Crystal; Space group; System; Theory; E_m(V_Cd) along the lowest-barrier path (HSE06) [eV]
wurtzite cadmium telluride; P6_3mc; ion: Cd, by: vacancy, directions: 1; a search for hops corrected in HSE06 (with a learned potential, which alone relaxed some or all structures); 1.02